Crystal; Symmetry; Functional; ΔE_f [eV per atom]; measured
A15 Ta3Ge; Pm-3n; r2SCAN+rVV10; -0.21; -
AgCdVO4; P1; DFT (r2SCAN); -1.72; -
antimony(III) oxychloride; P2_1/m; r2SCAN+D4; -1.30; SbOCl (monoclinic, P21/c): formation enthalpy -380 kJ/mol (298 K)
PdOsAs2Se2; P2_1; r2SCAN+rVV10; -0.38; -
Cd2Pt3O8; P6_3mc; DFT (r2SCAN); -0.83; -
SrPdC3; P6/mmm; DFT (r2SCAN); -0.27; -
LiMoBeB3; Pmm2; DFT (r2SCAN); -0.16; -
RbScTe4; P4/nbm; r2SCAN+rVV10; -0.97; -
AgYS2; Fd-3m; DFT (r2SCAN); -1.52; -
InAlSiO4; R3c; DFT (r2SCAN); -2.66; -
NiBi6I; C2/m; r2SCAN+rVV10; -0.03; -
SrZnVO4(OH); P2_12_12_1; r2SCAN+rVV10; -2.47; -
zinc tetraphosphide; P2_1/c; r2SCAN+rVV10; -0.15; -
Y2Tl2N; P-3m1; r2SCAN+rVV10; -0.95; -
BaTi2SnO6; R3m; r2SCAN+rVV10; -2.99; -
Ba2NbO2F4; I4/mmm; r2SCAN+rVV10; -3.71; -